Computed values

When the (0001) carbon surface (P6$_3$/mmc) (graphitic structure, 20.0 Å slab, relaxed in the 1×1 cell, cut between atomic planes 3.33 Å apart, for the outermost C atom) is calculated with r2SCAN+rVV10, the vertical shift from the bulk lattice site (positive towards the vacuum) is 0.00 Å, the displacement parallel to the surface from the ideal bulk site is 0.00 Å, the partial charge from Bader analysis is 0.05 e and the closest C–C separation is 1.417 Å.
When a Zn atom (bonded to 4 O; to 5 O without the defect; 3.48 Å from the defect) at an O vacancy holding one H (charge +1; as H on metal; the missing O was bonded to 1 In, 1 Ga and 2 Zn; nearest metals Ga at 1.9 Å, Zn at 2.3 Å, Zn at 2.4 Å, In at 2.5 Å and Zn at 3.2 Å) in glassy InGaZnO$_4$ is calculated with LAK on r2SCAN geometries (remark: such values missed their lab check; a learned potential made the glass), the C_Q (e²qQ/h) of ⁶⁷Zn is 12.9 MHz.
We ran r2SCAN ΔSCF on r2SCAN+rVV10 geometries on a Si atom (in F2Si; bonded to 2 F, and to O and Si of the surface) of reacted SiF2 (inserted into a surface Si-O bond) on amorphous SiO$_2$ with a surface OH density of 4.1 nm⁻² (adsorbed at an areal density of 0.69/nm²) (remark: not checked against measurements; one small patch, and a learned potential made the glass; the surface is metastable, as it has a lower form; other products may be lower) and found that its shift in Si 2p3/2 core ionisation energy relative to silicon attached to 2 F in SiF$_2$ gas is -1.70 eV, its initial-state part of BE(Si 2p3/2) − BE(2p3/2 of Si bonded to 2 F in SiF$_2$ gas) is -0.02 eV and its Si 2p3/2 final-state shift (screening part only) vs. Si bonded to 2 F in SiF$_2$(g) is -1.68 eV.
We ran PBEsol on HSE06 geometries on a Fe$_{\mathrm{i}}$ center in alpha-aluminum oxide (charge +1, spin 3/2, about Ci symmetry, nucleus: Al with 6 O at 1.84 to 1.98 Å, 3.69 Å from the atom with the most spin, mean of 2 alike) and found that its ²⁷Al nuclear quadrupole coupling constant (NQCC) is -2.57 MHz and its integrated spin magnetization in the atom's Voronoi volume is 0.002 electrons.
We ran r2SCAN+rVV10 on the etch step *Mo + *O → MoO(g) (the Mo is an adatom, and takes O from the terrace) on Mo(110) with 0.9×10¹⁴ cm⁻² O adsorbed on the terrace (cell area 1.12 nm²) (remark: not checked against measurements) and found that its ΔE$_{rxn}$ before desorption of the products is 0.45 eV.
When the gas-phase reaction CH3CH2C(O)CHCHCCH → CH2C(O)CHCHCCH + CH3 is calculated with a collision-limit estimate on r2SCAN-D4//PBE0-D3(BJ) with Lindemann falloff (remark: not checked against measurements), the log10 of the upper limit to the rate constant in s⁻¹ at 300 °C in 100 Pa of N$_2$ is -9.7.
When an O atom (bonded to 3 Ga at 1.82 to 1.92 Å) (the higher in coupling of 2 such) in glassy Ga$_2$O$_3$ (quenched structure 2, no defects) is calculated with r²SCAN (remark: such values missed their lab check; a learned potential made the glass), the electric quadrupole coupling constant C_Q of the O-17 nucleus is 5.20 MHz and the asymmetry η$_Q$ of the quadrupole coupling tensor is 0.65.
We ran r2SCAN+rVV10 on a free-standing slab model of the (101) surface of polar orthorhombic Pmn2_1 HfO$_2$ containing 6 cation layers (indexed on a 3.4 × 5.1 × 3.8 Å cell, 1×2 cell, with 1 × (O²⁻ added on the positive face and O²⁻ taken off on the negative face) per 52 Å² cell) (remark: not checked against measurements; includes the effect of the field from its faces' net charge; it may have no barrier to the lower form; only metastable) and found that its surface excess energy per unit area relative to the parent crystal, averaged over both sides is 2.196 J/m^2, its E − E(bulk monoclinic P21/c) is 707.0 meV per cation and its relative energy (vs. this slab's lowest-energy structure found) is 147 meV per cation.
We ran r2SCAN+rVV10 on iPrOH adsorbed on bare Ir(111) (coverage 0.98 per nm², intact) and found that its net Bader charge of the adsorbate is 0.10 e and its change in surface work function due to the adsorbate is -1.11 eV.
We ran optB88-vdW//rev-vdW-DF2 on cleavage of chlorine from surface-bound TaCl$_5$, with TaCl$_4$ and Cl both staying adsorbed, on TaSi$_2$(10$\bar{1}$2) terminated by silicon (remark: this method puts whole depositions too far uphill) and found that its reaction energy for separately adsorbed reactants and products is -0.37 eV.
When a C atom (bonded to O and Co; one of 2 alike) of gaseous dicarbonyl(cyclopentadienyl)cobalt (CoCp(CO)2) (free molecule) is calculated with r2SCAN ΔSCF on r2SCAN+rVV10 geometries, the C 1s BE (vs. E$_{vac}$, one-point calibration to experiment) is 292.82 eV, the shift in C 1s core ionisation energy relative to carbon attached to 4 H in CH$_4$ gas is 1.98 eV, the initial-state part of BE(C 1s) − BE(1s of C bonded to 4 H in CH$_4$ gas) is 3.39 eV and the C 1s final-state shift (screening part only) vs. C bonded to 4 H in CH$_4$(g) is -1.41 eV.
When LaNi$_2$Si (R$\bar{3}$m) is calculated with PBEsol + Boltzmann transport with electron-phonon scattering (remark: the same calculation in r2SCAN missed its lab check on Hall coefficients for a constant mean free path; so anisotropic that a polycrystal's value can lie far from the mean), the ordinary low-field Hall coefficient R$_H$ for B ∥ a at 295 K (negative for electrons) is 2.08 ×10⁻¹⁰ m³/C, the normal Hall coefficient at 295 K in a weak magnetic field parallel to c (negative for n-type conduction) is 2.47 ×10⁻¹⁰ m³/C, the ordinary Hall effect (OHE) coefficient averaged over orientations at 295 K (weak field, negative for electrons) is 2.21 ×10⁻¹⁰ m³/C and the phonon-limited μ$_H$ at 295 K (from directional averages) is 12 cm² V⁻¹ s⁻¹.
When an O atom (bonded to 4 In; 3.25 Å from the defect) at interstitial H (charge -1; as a hydroxyl; nearest metals In at 2.4 Å, In at 2.6 Å, In at 2.7 Å, In at 2.8 Å and Ga at 3.1 Å) in In-Ga-O in the amorphous phase (In:Ga at. ratio 2:1) is calculated with HSE06 on r2SCAN geometries (remark: such values missed their lab check; a learned potential made the glass; metals trap two of the electrons, and in HSE06 such forms are almost never as stable as charge +1), the electric quadrupole coupling constant C_Q of the O-17 nucleus is -2.45 MHz.
We ran scalar-relativistic Hartree-Fock on an isolated pair of neutral He and Cr atoms (lowest electronic state found, classical scattering by the repulsive part of the potential, by centre-of-mass energy) (remark: not checked against measurements) and found that its σ$_{MT}$(E = 100 eV) is 1.25 Å², its σ$_{MT}$(E = 300 eV) is 0.575 Å², its σ$_{MT}$(E = 1000 eV) is 0.221 Å² and its σ$_{MT}$(E = 3000 eV) is 0.0723 Å².
We ran ωB97X-D3(BJ) on gaseous Ir(CO)2⁺ (singlet, cation of: dicarbonyliridium) (remark: a ground state's spin is unsure; the ion may have a lower form) and found that its centre-to-ligand Ir–C distance is 1.836 Å and its carbon–iridium–carbon angle is 88 °.
When Ta((CH3)3CNH2)N adsorbed on N-terminated ε-TaN(10-11) is calculated with RPBE//rev-vdW-DF2 (remark: the same calculation in rev-vdW-DF2 missed its lab check), the formation energy w.r.t. Ta(s) + CH$_4$(g) + NH$_3$(g) + H$_2$(g) is 2.33 eV.
We ran ωB97M-V//r2SCAN+rVV10 on an inhibitor layer of butanethiol (bound by BuSH + OH* → C4H9S* + H2O) on OH-terminated amorphous TiO$_2$ (4.1 OH nm⁻²) (supercell area of 1.46 nm²) (remark: r2SCAN+rVV10 missed its lab check on layers' densities and losses; one patch of a glass that a learned potential made) and found that its mean reaction energy of the molecules added between 0 and 0.7 per nm² is -0.14 eV, its mean reaction energy of the molecules added between 0.7 and 1.4 per nm² is 0.10 eV and its mean reaction energy of the molecules added between 1.4 and 2 per nm² is 0.12 eV.
We ran a collision-limit estimate on r2SCAN-D4//PBE0-D3(BJ) on the gas-phase reaction PH2(CF3) → PH2 + CF3 (remark: not checked against measurements) and found that its log10 of the upper-bound first-order rate constant (s⁻¹) in the high-pressure limit at 200 °C is -12.2, its log10 of the upper-bound first-order rate constant (s⁻¹) in the high-pressure limit at 300 °C is -6.9 and its log10 of the upper-bound first-order rate constant (s⁻¹) in the high-pressure limit at 400 °C is -3.2.
We ran r2SCAN on r2SCAN+rVV10 geometries on the 2H polytype of MoSe$_2$ (P63/mmc) with tantalum replacing 12.5% of the molybdenum (2.0×10²¹ dopant atoms per cm³) (non-SOC calculation, bulk layered phase, ordered array of charge-neutral dopants, undoped lattice constants from r2SCAN+rVV10) (remark: the same calculation in HSE06 missed its lab check) and found that its Drude optical mass parallel to c for the rigid valence bands of the undoped host with the same number of holes is 1.53 m₀ and its optical effective mass perpendicular to the c axis of the undoped host in the rigid-band approximation at the same hole concentration is 0.905 m₀.
We ran transition-state theory on r2SCAN+rVV10 on the reaction P-O + H2O → P-OH + H-O of one molecule with one P-O bond in borophosphosilicate glass with three B and two P to 14 Si (modelled as Si28B6P4O75) (at one 1.58 Å bond picked for a low product, with the attacked P bonded to 4 O, and the leaving O to 1 P and 1 Si at an angle of 122° to the bond) (remark: not checked against measurements; the glass is a bond-switching model; other bonds change too; no tunnelling or back reaction) and found that its log₁₀(k$_0$/s⁻¹) at 25 °C, with the zero-point term absorbed into the prefactor k$_0$ is 13.1, its decadic logarithm of the rate coefficient in s⁻¹ for a molecule in the site neighbouring the bond at 400 °C is -1.6, its decadic logarithm of the rate in s⁻¹, normalised per bond, with the dissolved molecules in equilibrium with 1 bar of gas at 400 °C is -4.3, its log₁₀(k$_0$/s⁻¹) at 400 °C, with the zero-point term absorbed into the prefactor k$_0$ is 12.1, its decadic logarithm of the rate coefficient in s⁻¹ for a molecule in the site neighbouring the bond at 900 °C is 3.9 and its decadic logarithm of the rate in s⁻¹, normalised per bond, with the dissolved molecules in equilibrium with 1 bar of gas at 900 °C is -0.4.
We ran rev-vdW-DF2//r2SCAN+rVV10 on the etch step *In + *PH2 + HF(g) → *In-F + PH3(g) (HF turning PH2 into PH3; once the site has reacted with 1 HF) on InP(100)-(2×2), ending in P dimers with one H each (cell area 1.39 nm²) (remark: not checked against measurements) and found that its adsorption energy before reaction (negative if bound) is -0.52 eV and its energy change of reaction, separated reactants to products after desorption is 1.72 eV.
When Al/Ir-terminated IrAl(110) with adsorbed Al(CH$_3$)$_3$ is calculated with rev-vdW-DF2 (remark: this method missed its lab check; a bond is so stretched that an adsorbate may be little more than its pieces; some starts fell apart, so it may be short-lived), the chemisorption or physisorption energy (negative if bound) is -1.81 eV and the E$_f$ [reference phases: Al(s), CH$_4$(g), H$_2$(g)] is 0.20 eV.
When a Si$_{\mathrm{i}}$ center in cobalt disilicide (Fm$\bar{3}$m) (most stable open-site configuration found, dumbbells excluded) is calculated with RPBE + dilute-defect thermodynamics (remark: not checked against measurements), the E$_f$^eff (300 °C, stoichiometric) is 2.31 eV, the effective formation energy at 300 °C with 0.2 at.% excess Co is 2.62 eV and the effective formation energy at 300 °C with 0.2 at.% excess Si is 2.13 eV.
We ran r2SCAN-D4//ωB97X-D3(BJ) on the gas-phase ion-pair formation e⁻ + PMe2(NEt2) → PMe2⁻ + NEt2⁺ (rearranged) + e⁻ (remark: not checked against measurements) and found that its thermodynamic threshold (T = 0 K) is 7.37 eV.